Simulation summary

With r²SCAN+rVV10 with HSE06 band edges, we obtain for cubic K2PtCl6(111) on top of hexagonal WSe2(0001) a VBO (film − the substrate) of -2.33 eV and a CBO (film − the substrate) of -0.819 eV.

Calculations on cubic YN(100) on top of cubic C(100) with r²SCAN+rVV10 with HSE06 band edges yield a VBO (film − the substrate) of 0.654 eV and a CBO (film − the substrate) of -3.59 eV.

Calculations on cubic SrZrO3(100) on top of tetragonal BaTiO3(100) with r²SCAN+rVV10 with HSE06 band edges yield a VBO (film − the substrate) of -0.161 eV and a CBO (film − the substrate) of 1.40 eV.

With r²SCAN+rVV10 with HSE06 band edges, we obtain for rhombohedral InSe(0001) on top of trigonal Rb2PtC2(11-20) a VBO (film − the substrate) of -1.29 eV and a CBO (film − the substrate) of -1.65 eV.

With r²SCAN+rVV10 with HSE06 band edges, we obtain for hexagonal BeO(11-20) on top of sillenite Bi12GeO20(100) a VBO (film − the substrate) of -1.07 eV and a CBO (film − the substrate) of 5.16 eV.

With r²SCAN+rVV10 with HSE06 band edges, we obtain for rutile CoF2(100) on top of hexagonal Si3N4(10-10) a VBO (film − the substrate) of 0.330 eV and a CBO (film − the substrate) of -0.494 eV.

With r²SCAN+rVV10 with HSE06 band edges, we obtain for orthorhombic Ba2ZnBi2(011) on top of rhombohedral InSe(0001), fit 2 a VBO (film − the substrate) of 1.82 eV and a CBO (film − the substrate) of 0.731 eV.

With r²SCAN+rVV10 with HSE06 band edges, we obtain for tetragonal CuGaS2(110) on top of cubic Xe(110) a VBO (film − the substrate) of 2.09 eV and a CBO (film − the substrate) of -2.69 eV.

With r²SCAN+rVV10 with HSE06 band edges, we obtain for trigonal CaZn2P2(0001) on top of rock-salt MgO(100) a VBO (film − the substrate) of 2.47 eV and a CBO (film − the substrate) of -2.73 eV.

Calculations on chalcopyrite MgGeP2(001) on top of tetragonal Sr2TiO4(001), fit 2 with r²SCAN+rVV10 with HSE06 band edges yield a VBO (film − the substrate) of 3.40 eV and a CBO (film − the substrate) of 1.95 eV.

Calculations on tetragonal BaTiO3(110) on top of cubic ZnSe(110) with r²SCAN+rVV10 with HSE06 band edges yield a VBO (film − the substrate) of -2.60 eV and a CBO (film − the substrate) of -1.65 eV.

With r²SCAN+rVV10 with HSE06 band edges, we obtain for cubic RbAu(100) on top of tetragonal Ga2Te5(121), fit 2 a VBO (film − the substrate) of -0.0166 eV and a CBO (film − the substrate) of -1.33 eV.

With r²SCAN+rVV10 with HSE06 band edges, we obtain for SiO2(100) (P4_32_12) on top of cubic InP(111)A, fit 2 a VBO (film − the substrate) of -3.10 eV and a CBO (film − the substrate) of 3.11 eV.

Calculations on cubic CdS(111)A on top of rhombohedral Bi2Se3(0001) with r²SCAN+rVV10 with HSE06 band edges yield a VBO (film − the substrate) of 0.352 eV and a CBO (film − the substrate) of 2.24 eV.

Calculations on P-4m2 AlGaAs2(100) [zincblende (110)] on Fddd Sc2Se3(001) with r²SCAN+rVV10 with HSE06 band edges yield a VBO (film − the substrate) of 0.666 eV and a CBO (film − the substrate) of 1.17 eV.

Calculations on I-42d CuAlSe2(110) on I-42d ZnGeAs2(110) with r²SCAN+rVV10 with HSE06 band edges yield a VBO (film − the substrate) of -0.828 eV and a CBO (film − the substrate) of 0.460 eV.

With r²SCAN+rVV10 with HSE06 band edges, we obtain for cubic ZnGa2O4(100) on top of tetragonal Cu2HgSiTe4(001) a VBO (film − the substrate) of -3.04 eV and a CBO (film − the substrate) of 0.683 eV.

With r²SCAN+rVV10 with HSE06 band edges, we obtain for monoclinic Pb2O3(100) on top of cubic GaAs(110) a VBO (film − the substrate) of -0.753 eV and a CBO (film − the substrate) of -0.0708 eV.

Calculations on orthorhombic NdGaO3(110) on top of orthorhombic FeP2(010) with r²SCAN+rVV10 with HSE06 band edges (remark: 4f levels left out) yield a VBO (film − the substrate) of -2.23 eV and a CBO (film − the substrate) of 1.83 eV.

Calculations on P4/nmm LaSF(001) on Fm-3m Rb2TeCl6(110) with r²SCAN+rVV10 with HSE06 band edges yield a VBO (film − the substrate) of 0.393 eV and a CBO (film − the substrate) of -0.329 eV.

Calculations on wurtz-stannite Cu2HgSiS4(110) on top of rhombohedral RbTbS2(10-11) with r²SCAN+rVV10 with HSE06 band edges (remark: 4f levels left out) yield a VBO (film − the substrate) of 0.347 eV and a CBO (film − the substrate) of -1.14 eV.

Calculations on cubic ZnS(110) on top of antifluorite Mg2Si(110) with r²SCAN+rVV10 with HSE06 band edges yield a VBO (film − the substrate) of -2.08 eV and a CBO (film − the substrate) of 0.786 eV.

With r²SCAN+rVV10 with HSE06 band edges, we obtain for Fm-3m PbSe(110) on Fdd2 Au2O3(010) a VBO (film − the substrate) of 1.19 eV and a CBO (film − the substrate) of -0.998 eV.

Calculations on tetragonal InGaAs2(100) [zincblende (110)] on top of cubic Ge(110) with r²SCAN+rVV10 with HSE06 band edges yield a VBO (film − the substrate) of -0.444 eV and a CBO (film − the substrate) of -0.556 eV.